First-principles data

bare Ru(0001), reaction Ru(acac)3 → Ru(acac)2* + acac* (Ru(acac)3 = tris(acetylacetonato)ruthenium) at a full inhibitor layer of bis(dimethylamino)dimethylsilane (bound by SiMe2(NMe2)2 → SiC6H17N2* + ½ H2; 1.9 per nm²), 1.57 nm² cell, gas at 10 Pa / transition-state theory on rev-vdW-DF2//r²SCAN+rVV10 (remark: not checked against measurements; a structure isn't fully relaxed; a surface atom is drawn up, over an unknown barrier; from a constrained structure, not a true saddle; the final products' energy is unknown; with estimated vibrations) / log10 of the net turnover frequency in s⁻¹ at 150 °C, neglecting competing reactions -63.1 / log10 of the net turnover frequency in s⁻¹ at 250 °C, neglecting competing reactions -52.4 / log10 of the net turnover frequency in s⁻¹ at 350 °C, neglecting competing reactions -45.1
clean W(110) surface, reaction C5H15N2Si* → CH3* + C4H12N2Si* at a full inhibitor layer of tris(dimethylamino)(methyl)silane (bound by SiMe(NMe2)3 → SiC5H15N2* + C2H6N*; 1.3 per nm²), 1.48 nm² cell / transition-state theory on rev-vdW-DF2//r²SCAN+rVV10 (remark: r2SCAN+rVV10 missed its lab check on layers' densities and losses; a higher saddle may lie on the way; faster ways of decomposing weren't searched; the product can fall back, so it assumes a further step that takes 1 s; the products may lie far above their lowest places; with estimated vibrations) / log10 of the net turnover frequency in s⁻¹ at 150 °C, neglecting competing reactions -12.2 / log10 of the net turnover frequency in s⁻¹ at 250 °C, neglecting competing reactions -10.0 / log10 of the net turnover frequency in s⁻¹ at 350 °C, neglecting competing reactions -8.5 / log10 of the net turnover frequency in s⁻¹ at 450 °C, neglecting competing reactions -7.4
amorphous MoO3 with 4.1 OH per nm² (a model of molybdenum's native oxide), carrying the product of MoOCl4 → MoOCl3* + Cl*, reaction MoOCl3* + H2 → MoHCl3(OH)*, 1.46 nm² cell, gas at 10 Pa / transition-state theory on ωB97M-V//r²SCAN+rVV10 (remark: not checked against measurements; one patch of a glass that a learned potential made; the precursor's own reaction is doubtful; the product can fall back, so it assumes a further step that takes 1 s; with estimated vibrations) / log10 of the net turnover frequency in s⁻¹ at 150 °C, neglecting competing reactions -26.0 / log10 of the net turnover frequency in s⁻¹ at 250 °C, neglecting competing reactions -21.6 / log10 of the net turnover frequency in s⁻¹ at 350 °C, neglecting competing reactions -20.0 / log10 of the net turnover frequency in s⁻¹ at 450 °C, neglecting competing reactions -18.9
amorphous TiO$_{2}$ with 4.1 OH per square nanometre, following O-H* + MoOCl$_{4}$ → O-MoOCl$_{3}$* + HCl, reaction MoOCl3* + H2 → MoHOCl2* + HCl, 1.46 nm² cell, gas at 10 Pa / transition-state theory on ωB97M-V//r²SCAN+rVV10 (remark: not checked against measurements; an unconfirmed saddle; one patch of a glass that a learned potential made; with estimated vibrations) / log10 of the net turnover frequency in s⁻¹ at 150 °C, neglecting competing reactions -6.7 / log10 of the net turnover frequency in s⁻¹ at 250 °C, neglecting competing reactions -4.7 / log10 of the net turnover frequency in s⁻¹ at 350 °C, neglecting competing reactions -3.3 / log10 of the net turnover frequency in s⁻¹ at 450 °C, neglecting competing reactions -2.2
a-Al$_{2}$O$_{3}$ with a surface OH coverage of 7.2 per nm², reaction O-H* + SiH2Cl2 → O-SiH2Cl* + HCl, 1.11 nm² cell, gas at 10 Pa / transition-state theory on HSE06-D3(BJ)//r²SCAN+rVV10 (remark: r2SCAN+rVV10 missed its lab check on sticking probabilities; a lower path may exist; an adduct forms first, over the path's highest saddle; includes a surface proton's move; one patch of a glass that a learned potential made; other bonds change too; the saddle covers only part of the step; the slab has a lower form) / log10 of the net turnover frequency in s⁻¹ at 250 °C, neglecting competing reactions 3.4 / log10 of the net turnover frequency in s⁻¹ at 350 °C, neglecting competing reactions 2.9 / log10 of the net turnover frequency in s⁻¹ at 450 °C, neglecting competing reactions 2.5
hydroxylated hexagonal La$_{2}$O$_{3}$(0001) slab with a surface OH concentration of 10.0 nm⁻², reaction O-H* + HfCl4 → O-HfCl3* + HCl, 1.20 nm² cell, gas at 10 Pa / transition-state theory on HSE06-D3(BJ)//r²SCAN+rVV10 (remark: r2SCAN+rVV10 missed its lab check on sticking probabilities; a higher saddle may lie on the way; includes a rearrangement of the surface; other bonds change too; the saddle may be that of another motion; the slab has a lower form; the surface has many forms, and lower ones may exist) / log10 of the net turnover frequency in s⁻¹ at 150 °C, neglecting competing reactions -3.7 / log10 of the net turnover frequency in s⁻¹ at 250 °C, neglecting competing reactions 0.0 / log10 of the net turnover frequency in s⁻¹ at 350 °C, neglecting competing reactions 2.5 / log10 of the net turnover frequency in s⁻¹ at 450 °C, neglecting competing reactions 3.8
bare TiN(100), reaction [CH3O]* + Mo(CO)6 → [CH3O]Mo(CO)5* + CO at a full inhibitor layer of trimethoxy(phenyl)silane (bound by SiPh(OMe)3 → SiC8H11O2* + CH3O*; 1.1 per nm²), 1.78 nm² cell, gas at 10 Pa / transition-state theory on optB88-vdW//r²SCAN+rVV10 (remark: not checked against measurements; an unconfirmed saddle; the separated products may be too high; with estimated vibrations) / log10 of the net turnover frequency in s⁻¹ at 150 °C, neglecting competing reactions -8.0 / log10 of the net turnover frequency in s⁻¹ at 250 °C, neglecting competing reactions -6.8 / log10 of the net turnover frequency in s⁻¹ at 350 °C, neglecting competing reactions -6.0
a-HfO$_{2}$ with a surface OH coverage of 6.7 per nm², reaction O-[C4H12NSi]* + MoCl5 → O-MoCl4* + [C4H12NSi]Cl at a full inhibitor layer of bis(dimethylamino)dimethylsilane (bound by SiMe2(NMe2)2 + H* → SiC4H12N* + C2H7N; 1.7 per nm²), less one molecule per cell,, 1.19 nm² cell, gas at 10 Pa / transition-state theory on rev-vdW-DF2//r²SCAN+rVV10 (remark: not checked against measurements; its electronic state is in doubt; one patch of a glass that a learned potential made; with estimated vibrations) / log10 of the net turnover frequency in s⁻¹ at 250 °C, neglecting competing reactions -3.0 / log10 of the net turnover frequency in s⁻¹ at 400 °C, neglecting competing reactions -2.7 / log10 of the net turnover frequency in s⁻¹ at 550 °C, neglecting competing reactions -2.6
a-SiO$_{2}$ with a surface OH coverage of 4.1 per nm², reaction Si(OH)(OtBu)3 → C12H27O4Si* + H* (by O-H scission, and then H2O leaves to the gas; Si(OH)(OtBu)3 = tris(tert-butoxy)(hydroxy)silane) at a full inhibitor layer of (dimethylamino)trimethylsilane (bound by SiMe3(NMe2) + H* → SiC3H9* + C2H7N; 2.8 per nm²), 1.45 nm² cell, gas at 10 Pa / transition-state theory on r²SCAN+rVV10 (remark: not checked against measurements; a higher saddle may lie on the way; an unconfirmed saddle; one patch of a glass that a learned potential made; the slab has a lower form; with estimated vibrations) / log10 of the net turnover frequency in s⁻¹ at 150 °C, neglecting competing reactions -29.1 / log10 of the net turnover frequency in s⁻¹ at 250 °C, neglecting competing reactions -24.4 / log10 of the net turnover frequency in s⁻¹ at 350 °C, neglecting competing reactions -21.1
clean Cu(111) surface, reaction Ru(EtCp)(NC4H4) → C11H12NRu* + H* (by C-H scission; Ru(EtCp)(NC4H4) = (ethylcyclopentadienyl)(pyrrolyl)ruthenium) at a full inhibitor layer of aniline (bound by aniline → C6H6N* + ½ H2; 5.4 per nm²), less one molecule per cell,, 1.48 nm² cell, gas at 10 Pa / transition-state theory on rev-vdW-DF2//r²SCAN+rVV10 (remark: not checked against measurements; assumes that the H is carried off; the top may be a constrained point on the way into the layer; with estimated vibrations) / log10 of the net turnover frequency in s⁻¹ at 150 °C, neglecting competing reactions -22.7 / log10 of the net turnover frequency in s⁻¹ at 250 °C, neglecting competing reactions -18.5 / log10 of the net turnover frequency in s⁻¹ at 350 °C, neglecting competing reactions -15.6
clean (001) surface of C54-type TiSi$_{2}$, reaction Hf(NMe2)4 → C8H23HfN4* + H* (by C-H scission; Hf(NMe2)4 = tetrakis(dimethylamido)hafnium) at a full inhibitor layer of 3-hexyne (bound by hexyne → C6H9* + H*; 2.6 per nm²), 1.57 nm² cell, gas at 10 Pa / transition-state theory on optB88-vdW//r²SCAN+rVV10 (remark: not checked against measurements; a product has no bond to the surface, and might desorb; assumes that the H is carried off; the slab has a lower form; with estimated vibrations) / log10 of the net turnover frequency in s⁻¹ at 150 °C, neglecting competing reactions -15.7 / log10 of the net turnover frequency in s⁻¹ at 250 °C, neglecting competing reactions -14.1 / log10 of the net turnover frequency in s⁻¹ at 350 °C, neglecting competing reactions -13.0
disordered RuO2 layer on Ru(0001), with 3.8 OH per nm² (a model of ruthenium's native oxide), reaction O-H* + Ru(tmm)(CO)3 → O-Ru(CO)3(tmm·H)* (Ru(tmm)(CO)3 = tricarbonyl(trimethylenemethane)ruthenium) at a full inhibitor layer of acetylacetone (enol) (bound by Hacac + OH* → C5H7O2* + H2O; 2.5 per nm²), 1.57 nm² cell, gas at 10 Pa / transition-state theory on r²SCAN+rVV10 (remark: not checked against measurements; one patch of a glass that a learned potential made; the product can fall back, so it assumes a further step that takes 1 s; with estimated vibrations) / log10 of the net turnover frequency in s⁻¹ at 150 °C, neglecting competing reactions -15.9 / log10 of the net turnover frequency in s⁻¹ at 250 °C, neglecting competing reactions -15.5 / log10 of the net turnover frequency in s⁻¹ at 350 °C, neglecting competing reactions -15.3
amorphous WO3 with 4.1 OH per nm² (a model of tungsten's native oxide), carrying the product of O-H* + Mo(NtBu)2(NMe2)2 → O-Mo(NtBu)2(NMe2)* + HNMe2, reaction Mo(NtBu)2(NMe2)* + H2 → MoH(NtBu)2* + HNMe2, 1.46 nm² cell, gas at 10 Pa / transition-state theory on HSE06-D3(BJ)//r²SCAN+rVV10 (remark: not checked against measurements; one patch of a glass that a learned potential made; the precursor's own reaction is doubtful) / log10 of the net turnover frequency in s⁻¹ at 150 °C, neglecting competing reactions -11.7 / log10 of the net turnover frequency in s⁻¹ at 250 °C, neglecting competing reactions -9.0 / log10 of the net turnover frequency in s⁻¹ at 350 °C, neglecting competing reactions -7.1 / log10 of the net turnover frequency in s⁻¹ at 450 °C, neglecting competing reactions -5.7
clean Pt(111) surface, reaction MoO2Cl2 → MoO2Cl* + Cl* at a full inhibitor layer of pyridine (bound by pyridine → C5H4N* + ½ H2; 4.2 per nm²), 1.67 nm² cell, gas at 10 Pa / transition-state theory on rev-vdW-DF2//r²SCAN+rVV10 (remark: not checked against measurements; from a constrained structure, not a true saddle; the adsorbed precursor is ionized, so this holds only at about one per cell; the inhibitors move aside, over an unknown barrier; the product can fall back, so it assumes a further step that takes 1 s; the top may be a constrained point on the way into the layer; with estimated vibrations) / log10 of the net turnover frequency in s⁻¹ at 250 °C, neglecting competing reactions -10.3 / log10 of the net turnover frequency in s⁻¹ at 400 °C, neglecting competing reactions -10.9 / log10 of the net turnover frequency in s⁻¹ at 550 °C, neglecting competing reactions -11.2
bare cubic TaN(100), distorted, reaction Hf(NO3)4 → HfN2O7* + NO2* + NO3* (in which further bonds part too), 1.54 nm² cell, gas at 10 Pa / transition-state theory on rev-vdW-DF2//r²SCAN+rVV10 (remark: this method missed its lab check on sticking probabilities; a lower, reacted state exists; a structure isn't fully relaxed; an upper limit; its electronic state is in doubt; no saddle was found; other bonds change too; the ideal slab's distortion is peculiar to this cell) / log10 of the net turnover frequency in s⁻¹ at 150 °C, neglecting competing reactions 4.1 / log10 of the net turnover frequency in s⁻¹ at 250 °C, neglecting competing reactions 4.0 / log10 of the net turnover frequency in s⁻¹ at 350 °C, neglecting competing reactions 4.0 / log10 of the net turnover frequency in s⁻¹ at 450 °C, neglecting competing reactions 4.0
clean Mo(110) surface, reaction Mo(CO)6 → Mo(CO)5* + CO* at a full inhibitor layer of octylphosphonic acid (bound by OctPO3H2 → PC8H18O3* + ½ H2; 5.9 per nm²), 1.54 nm² cell, gas at 10 Pa / transition-state theory on r²SCAN+rVV10 (remark: not checked against measurements; from a constrained structure, not a true saddle; the final products' energy is unknown; the inhibitors move aside, over an unknown barrier; with estimated vibrations) / log10 of the net turnover frequency in s⁻¹ at 150 °C, neglecting competing reactions -161.6 / log10 of the net turnover frequency in s⁻¹ at 250 °C, neglecting competing reactions -131.4 / log10 of the net turnover frequency in s⁻¹ at 350 °C, neglecting competing reactions -110.9